{"compound": "SiH2I2 adsorbed on Si-terminated Mo3Si(110) precovered with 7.4 Br per nm²", "system": "1.35 nm² cell", "method": "rev-vdW-DF2", "remark": "this method missed its lab check on clean surfaces", "binding energy to the surface (negative if bound) [eV]": -0.41}
{"compound": "c-CH(CH2CH3)CH2CH2CH2CH2/Rh(100)", "method": "r²SCAN+rVV10//rev-vdW-DF2", "remark": "the same calculation in rev-vdW-DF2 missed its lab check", "binding energy to the surface (negative if bound) [eV]": -1.12, "formation energy with CH4(g) and H2(g) as reference states [eV]": 4.15}
{"compound": "N2O on a GaN(0001) slab with OH on three out of four top Ga atoms and H2O on the others", "system": "coverage 0.95 per nm², intact", "method": "HSE06-D3//r²SCAN+rVV10", "remark": "not checked against measurements; the slab has an unscreened polarization field; the surface is metastable, as it has a lower form", "ΔE_ads (negative means binding) [eV]": -0.25}
{"compound": "SiH3CH3 adsorbed on Si-terminated TaSi2(10-12) precovered with 7.9 CH3O per nm²", "system": "1.53 nm² cell", "method": "RPBE//rev-vdW-DF2", "remark": "the same calculation in rev-vdW-DF2 missed its lab check on clean surfaces; the surface itself rearranges; the layer rearranges into a lower form than its reference; an adsorbed state may be short-lived; it may split as it lands; the layer has a lower arrangement that the search missed; the search may have missed a lower arrangement of the layer; may include a further rebuilding of the surface", "binding energy to the surface (negative if bound) [eV]": 0.12}
{"compound": "Si3H8 on EtCp-precovered (1.9 nm⁻²) Ni/Si-terminated NiSi(111)", "system": "1.54 nm² cell", "method": "RPBE//rev-vdW-DF2", "remark": "the same calculation in rev-vdW-DF2 missed its lab check on clean surfaces", "binding energy to the surface (negative if bound) [eV]": 0.79}
{"compound": "MoO2Br2* on CH3-precovered Si-terminated t-MoSi2(112) (6.5 CH3 per nm²)", "system": "1.24 nm² cell", "method": "r²SCAN+rVV10//rev-vdW-DF2", "remark": "the same calculation in rev-vdW-DF2 missed its lab check on clean surfaces; the surface itself rearranges; the layer rearranges into a higher form than its reference, and a lower one may exist; it may split as it lands; the layer has a lower arrangement that the search missed; may include a further rebuilding of the surface", "binding energy to the surface (negative if bound) [eV]": -1.86}
{"compound": "CF on Si(100)(2×1) with a single OH and a single H on each dimer, the OH groups aligned on one side of the row", "system": "coverage 0.85 per nm², intact", "method": "rev-vdW-DF2//r²SCAN+rVV10", "remark": "not checked against measurements; the surface is metastable, as it has a lower form; at best metastable, as a reacted form is lower in r2SCAN+rVV10", "ΔE_ads (negative means binding) [eV]": -1.25}
{"compound": "CH3 adsorbed on Co/Si-terminated CoSi(100) precovered with 6.8 CH3 per nm²", "system": "1.17 nm² cell", "method": "RPBE//rev-vdW-DF2", "remark": "the same calculation in rev-vdW-DF2 missed its lab check on clean surfaces; the layer rearranges into a higher form than its reference, and a lower one may exist", "binding energy to the surface (negative if bound) [eV]": -0.83, "change in adsorption energy relative to the clean surface (positive = weaker binding) [eV]": 0.95}
{"compound": "clean In0.5Ga0.5As(110) with adsorbed CO2", "system": "coverage 0.69 per nm², intact", "method": "r²SCAN+rVV10", "remark": "this method missed its lab check; the alloy is an ordered stand-in", "ΔE_ads (negative means binding) [eV]": -0.35}
{"compound": "HCN/θ-CuAl2(001) (Al termination, N precoverage 8.2 nm⁻²)", "system": "1.46 nm² cell", "method": "optB88-vdW//rev-vdW-DF2", "remark": "the same calculation in rev-vdW-DF2 missed its lab check on clean surfaces; the surface itself rearranges; the layer rearranges into a higher form than its reference, and a lower one may exist; the layer has a lower arrangement that the search missed; the search may have missed a lower arrangement of the layer; may include a further rebuilding of the surface", "binding energy to the surface (negative if bound) [eV]": -2.43, "change in adsorption energy relative to the clean surface (positive = weaker binding) [eV]": -0.59}
{"compound": "SiH3Cl adsorbed on Si-terminated NbSi2(10-12) precovered with 16.3 F per nm²", "system": "1.53 nm² cell", "method": "optB88-vdW//rev-vdW-DF2", "remark": "the same calculation in rev-vdW-DF2 missed its lab check on clean surfaces; the surface itself rearranges; an adsorbed state may be short-lived; it may split as it lands; the layer has a lower arrangement that the search missed; may include a further rebuilding of the surface", "binding energy to the surface (negative if bound) [eV]": -0.39}
{"compound": "CH3C(CH2)NH2 on the Co/Si-terminated (110) surface of CoSi2", "method": "r²SCAN+rVV10//rev-vdW-DF2", "remark": "the same calculation in rev-vdW-DF2 missed its lab check", "binding energy to the surface (negative if bound) [eV]": -1.90, "formation energy relative to CH4(g), NH3(g) and H2(g) [eV]": 1.75}